Calculated properties

r2SCAN-D4//ωB97X-D3(BJ) predicts that the gas-phase dissociative ionization e⁻ + GeMe3(NEtMe) → GeMe3⁺ + NEtMe + 2 e⁻ (remark: not checked against measurements) has a thermochemical threshold at 0 K of 9.25 eV.

CCSD(T)//ωB97X-D3(BJ) predicts that the gas-phase dissociative ionization e⁻ + TiCpCl2 → TiCl2 + Cp⁺ + 2 e⁻ (remark: not checked against measurements) has a thermochemical threshold at 0 K of 12.68 eV.

CCSD(T)//ωB97X-D3(BJ) predicts that the gas-phase dissociative electron attachment e⁻ + CHClI2 → CClI2⁻ + H (remark: not checked against measurements) has a thermochemical threshold at 0 K of 1.52 eV.

CCSD(T)//ωB97X-D3(BJ) predicts that the gas-phase dissociative ionization e⁻ + AlH3(NHMe2) → AlH2(NHMe2) + H⁺ + 2 e⁻ (remark: not checked against measurements) has a thermochemical threshold at 0 K of 17.35 eV.

CCSD(T)//ωB97X-D3(BJ) predicts that the gas-phase ion-pair formation e⁻ + Sb(SH)2 → Sb(SH)⁺ + SH⁻ + e⁻ (remark: not checked against measurements) has a thermochemical threshold at 0 K of 8.00 eV.

r2SCAN-D4//ωB97X-D3(BJ) gives the gas-phase dissociative ionization e⁻ + SiMe3(OMe) → SiMe3⁺ + OCH3 + 2 e⁻ (remark: not checked against measurements) a thermochemical threshold at 0 K of 10.99 eV.

r2SCAN-D4//ωB97X-D3(BJ) gives the gas-phase DEA pathway from HC3N to the fragment anion CH⁻ and its neutral counterpart NCC (parent molecule: cyanoacetylene) (remark: not checked against measurements) a thermochemical threshold at 0 K of 7.75 eV.

PBE0-D3(BJ)//ωB97X-D3(BJ) gives the gas-phase dissociative electron attachment e⁻ + Htfac → CH3C(O)CHC(CF2)OH⁻ + F (parent molecule: trifluoroacetylacetone (enol)) (remark: not checked against measurements) a thermochemical threshold at 0 K of 2.75 eV.

B2GP-PLYP-D3(BJ)//ωB97X-D3(BJ) predicts that the gas-phase ion-pair formation e⁻ + WCp(CO)(NO) → WCp(CO)⁺ + NO⁻ + e⁻ (remark: not checked against measurements; a ground state's spin is unsure) has a thermochemical threshold at 0 K of 10.90 eV.

r2SCAN-D4//ωB97X-D3(BJ) gives the gas-phase dissociative ionization e⁻ + PH(NMe2) → P(NMe2)⁺ + H + 2 e⁻ (remark: not checked against measurements) a thermochemical threshold at 0 K of 10.00 eV.

r2SCAN-D4//ωB97X-D3(BJ) predicts that the gas-phase dissociative ionization e⁻ + Al(SiMe3)Cl2 → Al(SiMe3)Cl + Cl⁺ + 2 e⁻ (remark: not checked against measurements) has a thermochemical threshold at 0 K of 17.97 eV.

r2SCAN-D4//ωB97X-D3(BJ) predicts that IrOBr3⁺ formation from gas-phase IrOBr4 (e⁻ + IrOBr4 → IrOBr3⁺ + Br + 2e⁻) (remark: not checked against measurements) has a thermochemical threshold at 0 K of 10.37 eV.

PBE0-D3(BJ)//ωB97X-D3(BJ) predicts that the gas-phase ion-pair formation e⁻ + HfCp2Me → HfCpMe⁺ + Cp⁻ + e⁻ (remark: not checked against measurements) has a thermochemical threshold at 0 K of 8.85 eV.

PBE0-D3(BJ)//ωB97X-D3(BJ) predicts that the gas-phase dissociative electron attachment e⁻ + GeCl(OMe) → Ge(OMe)⁻ + Cl (remark: not checked against measurements) has a thermochemical threshold at 0 K of 3.54 eV.

B2GP-PLYP-D3(BJ)//ωB97X-D3(BJ) predicts that AlOCl⁺ formation from gas-phase AlOCl2 (e⁻ + AlOCl2 → AlOCl⁺ + Cl + 2e⁻) (remark: not checked against measurements) has a thermochemical threshold at 0 K of 13.12 eV.

CCSD(T)//ωB97X-D3(BJ) predicts that the dissociative (e,2e) ionization of gas-phase NiCl2(PH3) to PH3⁺ and neutral NiCl2 (remark: not checked against measurements) has a thermochemical threshold at 0 K of 10.61 eV.